First-principles data

With r2SCAN+rVV10, we obtain for CdCuInMgSe$_{4}$ [Pc] a net moment of 0.00 μB per atom.
With r²SCAN, we obtain for As$_{2}$Ge$_{4}$MnSr$_{3}$ [P$\bar{3}$m1] a net moment of 0.00 μB per atom.
With r²SCAN, we obtain for yttrium germanide (Y$_{7}$Ge) [C2/m] (remark: the magnetic order is undecided) a net moment of 0.00 μB per atom.
Calculations on I$_{2}$O$_{8}$W$_{3}$ [C2/c] with r2SCANh yield a net moment of 0.00 μB per atom.
With r2SCAN+U, we obtain for Cu$_{2}$GeO$_{6}$Si [Pmma] a net moment of 0.00 μB per atom.
Calculations on intermetallic HoMn$_{12}$ [I$\bar{4}$m2] with r²SCAN (remark: 4f moments left out; the magnetic order is undecided) yield a net moment of 0.00 μB per atom.
With r²SCAN, we obtain for aluminum carbide (Al$_{3}$C$_{2}$) [P$\bar{3}$m1] a net moment of 0.00 μB per atom.
With r2SCAN+U, we obtain for strontium iron oxide (SrFe$_{2}$O$_{5}$) [Pbam] a net moment of 0.00 μB per atom.
With r2SCAN+rVV10, we obtain for intermetallic ZrZnBi$_{2}$ [I4/mmm] a net moment of 0.00 μB per atom.
Calculations on YSbSe4 [Pmn21] with HSE06+D3 yield a net moment of 0.00 μB per atom.
Calculations on Zr12MnAu3 [Fm-3] with GGA-PBEsol yield a net moment of 0.00 μB per atom.
With r2SCAN+U+rVV10, we obtain for aluminum titanium selenide (AlTiSe$_{3}$) [P2$_{1}$/m] (remark: the magnetic order is undecided) a net moment of 0.20 μB per atom.